{"formula": "PdPt3SiGe3", "sg": "I4mm", "xc": "r²SCAN", "D_calc [g/cc]": 12.47, "mean nearest-neighbour (NN) spacing [Å]": 2.487, "unit-cell edge length a [Å]": 4.975, "lattice parameter c [Å]": 10.09, "average bond length from Pd to its 6 closest atoms [Å]": 2.592, "average bond length from Pt to its 6 closest atoms [Å]": 2.576}
{"formula": "Al3As3GaN", "sg": "Cm", "xc": "PBE", "D_calc [g/cc]": 4.136, "mean nearest-neighbour (NN) spacing [Å]": 2.162, "unit-cell edge length a [Å]": 7.672, "b [Å]": 7.661, "lattice parameter c [Å]": 6.551, "β (conventional cell) [deg]": 125.7}
{"formula": "As2PSb", "sg": "Pm", "xc": "PBEsol", "D_calc [g/cc]": 5.574, "mean nearest-neighbour (NN) spacing [Å]": 2.488, "average bond length from P to its 3 closest atoms [Å]": 2.447, "average bond length from Sb to its 3 closest atoms [Å]": 2.716}
{"formula": "YCl3 (yttrium chloride)", "sg": "P6_3/m", "xc": "PBEsol", "D_calc [g/cc]": 3.524, "mean nearest-neighbour (NN) spacing [Å]": 2.750, "unit-cell edge length a [Å]": 7.331, "lattice parameter c [Å]": 3.953, "average bond length from Y to its 9 closest atoms [Å]": 2.805, "experiment": "YCl3 (C2/m): density 2.67 g/cm³"}
{"formula": "SnPbF4", "sg": "P4/mmm", "xc": "PBEsol", "D_calc [g/cc]": 6.687, "mean nearest-neighbour (NN) spacing [Å]": 2.520, "average bond length from Pb to its 8 closest atoms [Å]": 2.547, "average bond length from Sn to its 8 closest atoms [Å]": 2.515, "experiment": "SnPbF4 (tetragonal, P4/nmm): density 6.57 g/cm³ (X-ray density)"}
{"formula": "AlCo", "sg": "P4/mmm", "xc": "LDA", "D_calc [g/cc]": 6.508, "mean nearest-neighbour (NN) spacing [Å]": 2.424, "average bond length from Al to its 12 closest atoms [Å]": 2.549, "average bond length from Co to its 12 closest atoms [Å]": 2.549, "experiment": "AlCo (B2, Pm-3m): density 6.14 g/cm³ (from lattice parameters)"}
{"formula": "AlIn5N6", "sg": "P31m", "xc": "PBEsol", "D_calc [g/cc]": 6.538, "mean nearest-neighbour (NN) spacing [Å]": 2.042, "unit-cell edge length a [Å]": 5.994, "lattice parameter c [Å]": 5.592, "average bond length from Al to its 4 closest atoms [Å]": 1.913, "average bond length from In to its 4 closest atoms [Å]": 2.157}
{"formula": "As2Bi2Cs3Pd2Rb", "sg": "Amm2", "xc": "PBE", "D_calc [g/cc]": 5.398, "mean nearest-neighbour (NN) spacing [Å]": 3.018, "unit-cell edge length a [Å]": 6.656, "b [Å]": 7.314, "lattice parameter c [Å]": 15.98, "average bond length from Cs to its 2 closest atoms [Å]": 3.705}
{"formula": "Co4Sb4Ti3Zr", "sg": "P-43m", "xc": "r²SCAN", "D_calc [g/cc]": 7.697, "mean nearest-neighbour (NN) spacing [Å]": 2.547, "unit-cell edge length a [Å]": 5.912, "average bond length from Ti to its 4 closest atoms [Å]": 2.548, "average bond length from Zr to its 4 closest atoms [Å]": 2.597}
{"formula": "Ag3H4LiPt2", "sg": "C2", "xc": "PBEsol", "D_calc [g/cc]": 10.86, "mean nearest-neighbour (NN) spacing [Å]": 1.790, "unit-cell edge length a [Å]": 4.678, "b [Å]": 10.39, "lattice parameter c [Å]": 4.684, "β (conventional cell) [deg]": 103.2}
{"formula": "Al2InN6ScY2", "sg": "C2/m", "xc": "r²SCAN", "D_calc [g/cc]": 5.568, "mean nearest-neighbour (NN) spacing [Å]": 2.175, "unit-cell edge length a [Å]": 16.75, "b [Å]": 3.182, "lattice parameter c [Å]": 5.625, "β (conventional cell) [deg]": 108.9}
{"formula": "ordered MgS0.5Te0.5", "sg": "Pmn2_1", "xc": "PBEsol", "D_calc [g/cc]": 3.170, "mean nearest-neighbour (NN) spacing [Å]": 2.531, "unit-cell edge length a [Å]": 4.257, "b [Å]": 7.526, "lattice parameter c [Å]": 6.809, "average bond length from S to its 4 closest atoms [Å]": 2.486}
{"formula": "Ge4NiPd6PtSi4", "sg": "Cm", "xc": "PBEsol", "D_calc [g/cc]": 9.005, "mean nearest-neighbour (NN) spacing [Å]": 2.424, "unit-cell edge length a [Å]": 11.18, "b [Å]": 7.020, "lattice parameter c [Å]": 8.256, "β (conventional cell) [deg]": 132.5}
{"formula": "PdPt3Se8", "sg": "R-3", "xc": "PBEsol", "D_calc [g/cc]": 9.506, "mean nearest-neighbour (NN) spacing [Å]": 2.531, "unit-cell edge length a [Å]": 8.709, "lattice parameter c [Å]": 10.56, "average bond length from Pd to its 6 closest atoms [Å]": 2.553, "average bond length from Pt to its 6 closest atoms [Å]": 2.531}
{"formula": "Fe2PdPt5", "sg": "Fmmm", "xc": "PBE", "D_calc [g/cc]": 16.69, "mean nearest-neighbour (NN) spacing [Å]": 2.715, "unit-cell edge length a [Å]": 5.497, "b [Å]": 7.733, "lattice parameter c [Å]": 11.17, "average bond length from Pd to its 12 closest atoms [Å]": 2.778}
{"formula": "ordered Sr0.5Ca0.5Cd", "sg": "Fm-3m", "xc": "PBE", "D_calc [g/cc]": 4.708, "mean nearest-neighbour (NN) spacing [Å]": 3.431, "unit-cell edge length a [Å]": 7.923, "average bond length from Sr to its 8 closest atoms [Å]": 3.431, "average bond length from Ca to its 8 closest atoms [Å]": 3.431}